r2SCAN gives GaZnAgS3 (Cm) a powder d_eff of 16.1 pm/V, a maximum SHG coefficient d for parallel pump and harmonic polarizations of 29.9 pm/V and a Miller coefficient of 0.126 pm/V.
r2SCAN gives HfNbP3O12 (R3c) a powder d_eff of 1.68 pm/V, a maximum SHG coefficient d for parallel pump and harmonic polarizations of 2.74 pm/V and a Miller coefficient of 0.185 pm/V.
r2SCAN predicts that zirconium tungstate (Pmn21) has a powder d_eff of 1.21 pm/V, a maximum SHG coefficient d for parallel pump and harmonic polarizations of 2.55 pm/V and a Miller coefficient of 0.098 pm/V.
r2SCAN predicts that CdS (R3m) has a powder d_eff of 8.35 pm/V, a maximum SHG coefficient d for parallel pump and harmonic polarizations of 14.0 pm/V and a Miller coefficient of 0.097 pm/V.
r2SCAN predicts that AuAg3S2 (R32) has a powder d_eff of 19.4 pm/V, a maximum SHG coefficient d for parallel pump and harmonic polarizations of 28.1 pm/V and a Miller coefficient of 0.073 pm/V.
r2SCAN gives MgSrH4 (Cmc21) a powder d_eff of 1.68 pm/V, a maximum SHG coefficient d for parallel pump and harmonic polarizations of 3.87 pm/V and a Miller coefficient of 0.077 pm/V.
r2SCAN predicts that NbGaF6 (P312) has a powder d_eff of 1.37 pm/V, a maximum SHG coefficient d for parallel pump and harmonic polarizations of 1.98 pm/V and a Miller coefficient of 0.376 pm/V.
r2SCAN gives GaGeAsS (P3m1) a powder d_eff of 15.9 pm/V, a maximum SHG coefficient d for parallel pump and harmonic polarizations of 22.8 pm/V and a Miller coefficient of 0.040 pm/V.